crystal & case & theory & remark & log10 of the molecular desorption rate constant in s⁻¹ at 150 °C \\
\hline
clean Cu(110) & tricarbonyl(trimethylenemethane)ruthenium adsorbed on a full inhibitor layer of (dimethylamino)trimethylsilane (bound by SiMe3(NMe2) → SiC5H14N* + ½ H2; 1.9 per nm²), 1.08 nm² surface unit cell & transition-state theory on rev-vdW-DF2//r²SCAN+rVV10 & not checked against measurements; with estimated vibrations & 12.4 \\